Computed values

Compound & Space group & Case & Theory & PL FWHM (300 K, electron capture, initial charge -2) [eV] \\
\hline
yttrium oxide fluoride (YOF) & No. 14 & yttrium-site vacancy (V_Y) & r²SCAN with HSE06 band edges & 0.70 \\